DFT results

crystal, symmetry, functional, result
monoclinic La₄Fe₆O₁₅ (010), "Cm, #8", DFT-r2SCAN, surface energy 1.13 J/m²
FeRuO4, I41md, r2SCAN+U, bulk modulus 213 GPa